Simulation summary

At the r2SCAN on r2SCAN+rVV10 geometries level, a surface Ga atom (bonded to 5 O, and to N of the adsorbate; 1.7 Å below the adsorbate-free surface's top heavy atom) beside the adsorbed product of the step O-H* + Hf(NMe2)4 → O-Hf(NMe2)3* + HNMe2 on hydroxylated β-Ga2O3(010), with 5.8 terminal OH and 5.8 bridging OH per nm² (coverage 0.73 per nm²) (remark: the product may have lower forms) shows a Bader charge on Ga in the ground state of 1.91 e and a Bader charge of Ga with the core hole (hole charge included) of 2.25 e.